Calculations on zinc blende Al0.67Sc0.33N with compensating cation and N vacancies on 2.08% and 2.08% of their respective sites (zero external stress, random alloy modelled by one Al31Sc16N47 SQS) with GGA-PBEsol (remark: not checked against measurements) yield an energy relative to the wurtzite-type (B4) structure of 128.3 meV per formula unit.

With HSE06 hybrid DFT, we obtain for an As dangling bond (backed by one As, one Ga and one In) with S in place of the As near the interface of Al2O3 on As-terminated In0.5Ga0.5As(001) (0.9 Å into the In0.5Ga0.5As from interface 1, the upper As-terminated (001) face of In0.5Ga0.5As against Al2O3) (remark: one site in one model; this method missed its lab check) an isotropic part of the 75As hyperfine tensor at the atom with the largest spin, charge state -1 of -32.2 MHz.

With r2SCAN+rVV10, we obtain for wurtzite ZnO(0001) sandwiched between short-circuited Ru(0001) electrodes (8 cation planes thick, hcp Ru strained to fit the film, abrupt single-domain model, planes counted from the interface that the polarization points away from) (remark: not checked against measurements) a local density of states at the Fermi energy in cation plane 7 of 0.017 per eV per cation and a local density of states at the Fermi energy in cation plane 8 of 0.094 per eV per cation.

Calculations on an O atom (bonded to 4 In; 3.36 Å from the defect) at an O vacancy holding one H (charge +1; as H on metal; the missing O was bonded to 3 In; nearest metals In at 2.0 Å, In at 2.2 Å, In at 2.5 Å, In at 3.2 Å and In at 3.7 Å) in amorphous-phase In2O3 with LAK on r2SCAN geometries (remark: such values missed their lab check; a learned potential made the glass) yield a ¹⁷O QCC (C_Q) of -1.75 MHz.

With r2SCAN meta-GGA, we obtain for a native nitrogen interstitial (N_i) in w-AlN (charge +3, atom: Al with 5 N at 1.84 to 2.32 Å and 3 Al at 2.59 to 2.60 Å, 2.3 Å from the defect) a ground-state Bader charge of Al of 2.40 e and a Δq_Bader(Al) relative to the pristine bulk of 0.00 e.

Calculations on gaseous Ni(EtCp)⁻ (triplet, anion of: (ethylcyclopentadienyl)nickel) with r2SCAN-D4//ωB97X-D3(BJ) (remark: the singlet is spin-contaminated, so the true gap is probably about twice this; a ground state's spin is unsure) yield a singlet–triplet splitting ΔEST (singlet minus triplet, no ZPE) of 0.17 eV.

With transition-state theory with Eckart tunneling on ωB97M-V//ωB97X-D3(BJ), we obtain for the gas-phase oxidative addition Ru(dmbd)(CO)2 + CH3OH → RuH(CH3O)(dmbd)(CO)2 (dmbd: 2,3-dimethylbutadiene) (remark: this method missed its lab check on rates; part of the path wasn't followed, so the barrier may be higher; may be far slower at low pressure) a log10 of the bimolecular rate constant in cm³/(molecule·s) at 100 °C (high-pressure limit) of -26.2, a log10 of the bimolecular rate constant in cm³/(molecule·s) at 200 °C (high-pressure limit) of -23.9, a log10 of the bimolecular rate constant in cm³/(molecule·s) at 300 °C (high-pressure limit) of -22.3 and a log10 of the bimolecular rate constant in cm³/(molecule·s) at 400 °C (high-pressure limit) of -21.2.

With PBE0-D3(BJ)//ωB97X-D3(BJ), we obtain for the gas-phase dissociative ionization e⁻ + HfCp2Br → HfCpBr + Cp⁺ + 2 e⁻ (remark: not checked against measurements; a ground state's spin is unsure) a thermodynamic threshold energy at 0 K of 12.82 eV.

With ωB97M-V//ωB97X-D3(BJ), we obtain for the gas-phase dissociative electron attachment e⁻ + MoH2F4 → MoH2F3 + F⁻ (remark: not checked against measurements) a thermodynamic threshold energy at 0 K of 0.23 eV.

With r2SCAN+SOC, we obtain for orthorhombic CaAuCd in Pnma (DFT-r2SCAN optimised structure, b0 < a0 < c0) a vF (Fermi-surface average) of 6.47 ×10⁵ m/s.

With CCSD(T)//ωB97X-D3(BJ), we obtain for electron-impact ion-pair formation from gas-phase Al(NCO) giving Al⁺ + NCO⁻ (remark: not checked against measurements) a thermodynamic threshold energy at 0 K of 7.68 eV.

Calculations on the gas-phase reaction YCp2(NiPr2) → YCp2 + NiPr2 with a collision-limit estimate on CCSD(T)//PBE0-D3(BJ) (remark: not checked against measurements; the program warned about an electronic state) yield a log10 of an upper bound on the high-pressure rate constant in s⁻¹ at 200 °C of -19.2, a log10 of an upper bound on the high-pressure rate constant in s⁻¹ at 300 °C of -12.2 and a log10 of an upper bound on the high-pressure rate constant in s⁻¹ at 400 °C of -7.3.

With scalar-relativistic CCSD(T), we obtain for an isolated pair of neutral Nb and Re atoms (lowest electronic state found, head-on collision, by centre-of-mass energy) (remark: not checked against measurements) a closest-approach distance at 1000 eV of 0.710 Å and a closest-approach distance at 3000 eV of 0.523 Å.

With scalar-relativistic r2SCAN, we obtain for a two-atom system of uncharged Ar and Cd in free space (classical trajectories on the repulsive branch of the lowest potential curve found, at the stated c.m. energy) (remark: not checked against measurements) a transport cross-section σtr at E = 100 eV of 4.24 Å², a transport cross-section σtr at E = 300 eV of 2.52 Å² and a transport cross-section σtr at E = 1000 eV of 1.34 Å².

Calculations on the gas-phase reaction SiH2Br2 + NH3 → SiH2Br(NH2) + HBr with CCSD(T)//PBE0-D3(BJ) yield a ΔrH(298 K) of 22.3 kJ mol⁻¹.

Calculations on Cl atom adsorbed on Mo(110) at an I precoverage of 6.2 nm⁻² (simulation cell of 1.12 nm² in the surface plane) with optB88-vdW//rev-vdW-DF2 (remark: the same calculation in rev-vdW-DF2 missed its lab check on clean surfaces) yield a ΔE_ads (negative for stable adsorption) of -3.87 eV and a change in adsorption energy relative to the clean surface (positive = weaker binding) of 0.50 eV.